Calculated properties

Mo3SSe3Te2, sheet, -0.5% biaxial strain in its plane; PBEsol; mean NN distance: 2.511 Å; out-of-plane distance between the outermost atoms: 3.707 Å; minimum first-shell coordination distance d_min of Te: 2.686 Å; longest Te–neighbour distance in the first coordination sphere: 2.702 Å
ordered BeHf0.25Ti0.75Si (space group No. 10), shear strain of +4.5% between the [010] and [001] directions; PBEsol; mean NN distance: 2.281 Å; minimum first-shell coordination distance d_min of Si: 2.097 Å; longest Si–neighbour distance in the first coordination sphere: 2.139 Å
Hf3W3C5 (space group Cm), +1.5% biaxial strain in the (001) plane, other dimensions held; r2SCAN; mean NN distance: 2.128 Å; minimum first-shell coordination distance d_min of W: 2.060 Å; longest W–neighbour distance in the first coordination sphere: 2.272 Å
ordered Hf0.5Zr0.5O2 (space group No. 7), +1.5% biaxial (100) strain at constant perpendicular cell length; PBE; mean NN distance: 2.071 Å; minimum first-shell coordination distance d_min of Zr: 2.054 Å; longest Zr–neighbour distance in the first coordination sphere: 2.384 Å
t-HfO2, -3% biaxial (001) strain at constant perpendicular cell length; PBE; mean NN distance: 2.037 Å; minimum first-shell coordination distance d_min of Hf: 2.037 Å; longest Hf–neighbour distance in the first coordination sphere: 2.037 Å
ordered AlAs0.125P0.125Sb0.75 (space group No. 38), shear strain of +3.6% between the [001] and [100] directions; r2SCAN; mean NN distance: 2.542 Å; minimum first-shell coordination distance d_min of P: 2.397 Å; longest P–neighbour distance in the first coordination sphere: 2.458 Å
NiFeB2 (space group No. 11), ε = +1.6% along [001], all other strain components zero; PBEsol; mean NN distance: 1.950 Å; minimum first-shell coordination distance d_min of Fe: 2.088 Å; longest Fe–neighbour distance in the first coordination sphere: 2.138 Å
ordered Sn0.5Ge0.5O2 (space group No. 65), shear strain of +0.75% between the [010] and [001] directions; PBE; mean NN distance: 1.949 Å; minimum first-shell coordination distance d_min of O: 1.909 Å; longest O–neighbour distance in the first coordination sphere: 2.108 Å
CoW2 (space group No. 69), same cell size and shape as Fe2Co; PBEsol; mean NN distance: 2.338 Å; mean bond length between the W site and its 8 nearest neighbours: 2.448 Å
WMo3S8 (space group Imm2), +2% biaxial strain in the (010) plane, other dimensions held; PBE+D3(BJ); mean NN distance: 2.414 Å; minimum first-shell coordination distance d_min of S: 2.411 Å; longest S–neighbour distance in the first coordination sphere: 2.423 Å
Cu2CsBr3 (space group No. 63), same cell size and shape as CsCu2Cl3; PBEsol; mean NN distance: 2.599 Å; mean first-shell distance at the Br site: 2.459 Å
24R-ZnS (space group R3m), +2% uniaxial strain along [0001], other dimensions held; PBEsol; mean NN distance: 2.333 Å; minimum first-shell coordination distance d_min of S: 2.332 Å; longest S–neighbour distance in the first coordination sphere: 2.350 Å
B3As2Sb (space group No. 156), ε = -2.4% along [0001], all other strain components zero; PBEsol; mean NN distance: 2.066 Å; minimum first-shell coordination distance d_min of As: 2.018 Å; longest As–neighbour distance in the first coordination sphere: 2.113 Å
Hg2SbI (space group No. 156), same cell size and shape as Hg2AsI; PBEsol; mean NN distance: 2.797 Å; mean bond length between the Sb site and its 6 nearest neighbours: 2.842 Å
PtSe2, 2D form, +1.2% in-plane uniaxial strain perpendicular to the shortest lattice vector; PBEsol; mean NN distance: 2.500 Å; out-of-plane distance between the outermost atoms: 2.574 Å; minimum first-shell coordination distance d_min of Pt: 2.500 Å; longest Pt–neighbour distance in the first coordination sphere: 2.507 Å; in-plane transverse strain: -0.330 %
Ag3LaBa2O7 (space group No. 47), same cell size and shape as Ba2LaCu3O7; PBE; mean NN distance: 2.143 Å; mean first-shell distance at the Ag site: 2.024 Å
ordered CaBr0.5I1.5 (space group No. 156), same cell size and shape as Pb2BrI3; PBE+D3(BJ); mean NN distance: 3.088 Å; mean bond length between the Ca site and its 6 nearest neighbours: 3.105 Å
Sn2GeSeTe2 (space group No. 164), shear strain of +2.4% between the [0001] and [1-100] directions; PBE; mean NN distance: 2.997 Å; minimum first-shell coordination distance d_min of Te: 2.997 Å; longest Te–neighbour distance in the first coordination sphere: 3.196 Å
TiHf2CN2 (space group No. 164), same cell size and shape as Hf2ZrCN2; r2SCAN; mean NN distance: 2.280 Å; mean bond length between the Ti site and its 6 nearest neighbours: 2.251 Å
TiSi3O8 (space group No. 143), same cell size and shape as GeSi3O8; PBEsol; mean NN distance: 1.626 Å; mean bond length between the Ti site and its 4 nearest neighbours: 1.792 Å
VSn2NbSe8 (space group P2/m), on the lattice of VSn2NbS8; PBE+D3(BJ); mean NN distance: 2.579 Å; mean bond length between the Se site and its 3 nearest neighbours: 2.591 Å
Nb2Hf3CN4 (space group No. 166), shear strain of +3.6% between the [1-100] and [0001] directions; PBEsol; mean NN distance: 2.189 Å; minimum first-shell coordination distance d_min of N: 2.190 Å; longest N–neighbour distance in the first coordination sphere: 2.302 Å
Sc2GaN3 (space group P-3m1), +1% biaxial strain in the (0001) plane, other dimensions held; PBEsol; mean NN distance: 2.198 Å; minimum first-shell coordination distance d_min of N: 2.172 Å; longest N–neighbour distance in the first coordination sphere: 2.238 Å
β-MoGe2 (space group No. 139), shear strain of +2.4% between the [100] and [001] directions; r2SCAN; mean NN distance: 2.660 Å; minimum first-shell coordination distance d_min of Mo: 2.677 Å; longest Mo–neighbour distance in the first coordination sphere: 2.772 Å